Calculated properties

Crystal & Symmetry & System & Method & Remark & Result \\
\hline
WMo3S5Se3 & Pm, monoclinic & chlorine substitutional on selenium (next to 3 Mo), 1 in 6 & PBE+D3(BJ) & - & computed maximum bandgap in the neighbourhood of the Fermi energy 0.469 eV; computed energy separation between the highest filled and lowest empty states 0.000 eV \\
ZrTi3O8 & Cmmm, orthorhombic & neutral zirconium-on-titanium antisite (site 1 of 2), 24-atom cell, from the pure elements & r2SCAN+D3(BJ) & doubtful: it includes the strain energy of another functional's geometry & defect formation enthalpy ΔHf -0.96 eV \\
Al2NP & R3m & (11-20) surface, 10.3 Å film & PBE+D3 & doubtful: it includes the strain energy of another functional's geometry & γ_surf 0.56 J/m2 \\
Ga2BiSe4 & P4/nnc, tetragonal & neutral gallium vacancy (site 1 of 2), 28-atom cell & r2SCAN & doubtful: the cell's symmetry or starting geometry may have kept it from a lower structure & average outward breathing displacement of the defect's nearest neighbours 0.200 angstrom; maximum host-atom displacement Δr_max 0.681 angstrom \\
α-quartz GeO2 & P3121, trigonal & neutral germanium vacancy, 27-atom cell, Ge-rich & PBE & doubtful: it includes the strain energy of another functional's geometry & defect formation enthalpy ΔHf 11.27 eV \\
Pt2S2SeTe & Cm, monoclinic & (010) facet, 7.5 Å film & LDA & - & average nearest-neighbor distance 2.379 angstrom; extent of the slab's atomic coordinates along the surface normal 5.813 angstrom; shortest interatomic distance 2.249 angstrom \\
KHg2 & Imma, orthorhombic & (100) facet, 10.2 Å film & r2SCAN & - & WF 2.92 eV \\
Na4MgAu & I422, tetragonal & neutral gold-on-sodium antisite, 24-atom cell, from the pure elements & PBEsol & - & defect formation enthalpy ΔHf -0.53 eV \\